crystal  space group  case  functional  remark  result  measured
Ti₃Mo₃Al₂  R32, No. 155  -  SevenNet-0 (machine-learned potential)  -  compression modulus 173 GPa  -
Ru₆RhAl₇  P4/mmm, No. 123  -  DFT (PBEsol)  -  cell length a 2.974 angstrom; c-axis length 20.84 angstrom  -
NiCu₃  I4/mmm, No. 139  -  DFT-LDA  -  electronic DOS in a window of about ±0.4 eV centered on the Fermi energy 0.587 states/eV per atom  -
IrNi₅  P6̄2m, No. 189  (101̄0) surface, 11.3 Å thick  HSE03  -  theoretical band gap Eg 0.00 eV  -
Be₁₇Zr₂  R3̄m, No. 166  Na-on-Zr substitution, 1 of 4 replaced  DFT (PBEsol)  -  electronic DOS in a window of about ±0.4 eV centered on the Fermi energy 0.178 states/eV per atom  -
Y₃ZrIr₈  Cm, No. 8  Hf-on-Y substitution (next to 12 Ir, 1 Y and 3 Zr), 1 of 9 replaced  r2SCAN-L  -  electronic DOS in a window of about ±0.4 eV centered on the Fermi energy 0.733 states/eV per atom  -
tetragonal GeO₂  -  Pb-on-Ge substitution, 1 of 8 replaced  SOGGA  -  theoretical largest energy gap near the Fermi level 0.955 eV; theoretical highest occupied to lowest unoccupied eigenvalue gap 0.955 eV  undoped GeO2 (rutile, P42/mnm): band gap = 4.68 eV
Ti₆InBi  Amm2, No. 38  neutral Ti vacancy (site 4 of 4), 32-atom supercell, referenced to the pure elements  PET-OMat-S (machine-learned potential)  -  formation enthalpy 1.26 eV  -
Hf₅TaRu₆  Immm, No. 71  neutral Hf-on-Ru antisite defect (next to 6 Hf, 6 Ru and 2 Ta), 24 atoms/cell  DFT (PBEsol)  -  electronic DOS in a window of about ±0.4 eV centered on the Fermi energy 0.462 states/eV per atom  -
MnReIr₈  P4/m, No. 83  -  DFT (PBEsol)  -  electronic DOS in a window of about ±0.4 eV centered on the Fermi energy 0.885 states/eV per atom; degree of spin polarisation around EF -0.13 %; Hill shear modulus 220.2 GPa; Young's modulus E in the Hill approximation 545.2 GPa; frequency of the highest optical mode at Γ in the computed cell 225.6 cm⁻¹; max. atomic spin moment ms 2.414 μ_B  -
ordered Mg₀.₁₂₅Cd₀.₈₇₅O  P3m1, No. 156  Au-on-Cd substitution (site 2 of 3), 1 of 21 replaced  r2SCAN+D4  -  total spin magnetic moment of the cell 1 μ_B; max. atomic spin moment ms 0.330 μ_B  -
Ti3Pd4In2  P-3m1  (10-10) surface, 11.5 Å film  DFT (PBEsol)  -  net spin moment 0.12 μB per atom  -
InSbS₃  C2/m, No. 12  freestanding sheet, 1L  HISS  -  theoretical band gap Eg 2.18 eV  -
Fe3Co2  I4/mmm  -  DFT (PBEsol)  -  cell length a 2.798 angstrom; c-axis length 14.08 angstrom; calculated density 8.601 g/cc; mean nearest-neighbor separation 2.425 angstrom; shortest interatomic contact 2.424 angstrom  -
Ti₃Cu  Pm3̄n, No. 223  neutral Cu vacancy, 32 atoms/cell  SOGGA  -  electronic DOS in a window of about ±0.4 eV centered on the Fermi energy 1.308 states/eV per atom  -
V₂MoRu  P4/mmm, No. 123  neutral vanadium vacancy, 32-atom supercell, referenced to the pure elements  HSE06 hybrid DFT  doubtful: it includes the strain energy of another functional's geometry  formation enthalpy 3.91 eV  -
L12 TiAl3  Pm-3m  Fe substituting for Al, 1 in 24  r2SCAN+rVV10  -  electronic DOS in a window of about ±0.4 eV centered on the Fermi energy 0.468 states/eV per atom; degree of spin polarisation around EF -4.73 %; max. atomic spin moment ms 2.456 μ_B  -
SrIn₈  I4/mmm, No. 139  (100) surface, 19.6 Å thick  r2SCAN+D4  doubtful: it includes the strain energy of another functional's geometry  surface formation energy 0.43 J m-2  -
Sc₅Cu₄Al  -  (101) slab, ~13 Å slab cut parallel to {510} of the cubic parent structure, with Ag occupying the outermost Cu sites  GAM  -  net spin moment 0.04 μB per atom  -
SiTe  Cmc2₁, No. 36  freestanding sheet, 3 ML  r2SCAN+D3(BJ)  -  EA 3.91 eV  -
Ag₂CuSnSe₄  I4̄, No. 82  Fe-on-Cu substitution, 1 of 4 replaced  PBEsol+DMFT  -  largest lasting magnetic moment of any d shell in the paramagnetic regime 3.237 μ_B; largest instantaneous d-shell moment m_inst 3.322 μ_B  -
IrRhNi2Al4  -  (11-20) film, about 8 Å thick ({110} on the underlying cubic axes), with Ag for the outermost Al  N12  -  electronic DOS in a window of about ±0.2 eV centered on the Fermi energy 0.605 states/eV per atom  -
Sr₂TlInI₆  R3, No. 146  neutral native I interstitial, 30-atom supercell, referenced to the pure elements  TM  doubtful: it includes the strain energy of another functional's geometry  formation enthalpy -0.33 eV  -
Cs₄Rb₂SbBi  P6̄m2, No. 187  neutral Sb vacancy, 32-atom supercell, referenced to the pure elements  HSE06 hybrid DFT  doubtful: it includes the strain energy of another functional's geometry  formation enthalpy 2.51 eV  -
Ru3Pt2Ni  P3m1  (11-20) surface, 8.1 Å film  r2SCAN meta-GGA  -  WF 4.83 eV  -
ZrTi3Nb3  -  (001) film, about 15 Å thick (on the ordered crystal's own axes)  r2SCAN meta-GGA  -  electronic DOS in a window of about ±0.2 eV centered on the Fermi energy 1.381 states/eV per atom  -
CoSi₄  I4/mmm, No. 139  Ge-on-Si substitution, 1 of 20 replaced  r2SCAN meta-GGA  -  electronic DOS in a window of about ±0.4 eV centered on the Fermi energy 0.252 states/eV per atom  -
ZrFe6Ge6  P6/mmm  (10-11) surface, 7.6 Å film  PBEsol+DMFT  not the ground state  largest lasting magnetic moment of any d shell in the paramagnetic regime 1.685 μ_B; largest instantaneous d-shell moment m_inst 2.272 μ_B  -
Mg₂RhIn₃  Pmma, No. 51  neutral Mg-on-Rh antisite defect, 24 atoms/cell  HSE06 hybrid DFT  -  electronic DOS in a window of about ±0.4 eV centered on the Fermi energy 0.248 states/eV per atom  -
Hf₂V₃Pt  R3̄m, No. 166  neutral Pt vacancy, 24-atom supercell, referenced to the pure elements  PET-MAD-S 1.6 (machine-learned potential)  -  formation enthalpy 4.63 eV  -
Ca₂Au₂PSb  P3m1, No. 156  neutral P vacancy, 24 atoms/cell  DFT (PBEsol)  doubtful  electronic DOS in a window of about ±0.4 eV centered on the Fermi energy 0.191 states/eV per atom  -
LaYAuZn  F4̄3m, No. 216  Cu-on-Au substitution, 1 of 8 replaced  DFT (PBEsol)  -  substitution energy 1.30 eV  -